r2SCAN+rVV10 gives a (11-20)-oriented Sr$_2$Ni$_3$ surface (P-3m1) (8.1 Å slab) an electron work function of 2.88 eV.
r2SCAN meta-GGA predicts that Ti$_8$MoSi$_3$C$_3$ (P1) (dopants close together) has a DOS near E$_F$ (about ±0.4 eV) of 0.510 states/eV per atom.
DFT (PBEsol) predicts that a neutral B interstitial in Fe6AlSn (P4/mmm) (32-atom cell, from the pure elements) has a formation enthalpy of 0.27 eV.
optB88-vdW gives the (10-10) surface of Mg2RuGa (P63/mmc) (11.2 Å film) a DOS near E$_F$ (about ±0.2 eV) of 0.626 states/eV per atom.
WC predicts that MgZn$_2$SSe$_2$ (Cm) has a mean atomic volume of 23.1 Å3/atom.
r2SCAN+rVV10+SOC predicts that a lead-on-gallium substitution in LaRhGa (P4/nmm) (1 in every 8 substituted) has a DOS near E$_F$ (about ±0.4 eV) of 0.669 states/eV per atom.
HSE06 hybrid DFT gives V$_3$Se (Pm-3n) a DOS near E$_F$ (about ±0.4 eV) of 0.422 states/eV per atom.
N12 gives CsFeI$_4$ (P2$_1$/c) (remark: not the ground state) a largest local spin magnetic moment μ$_{spin}$ of 3.399 μB.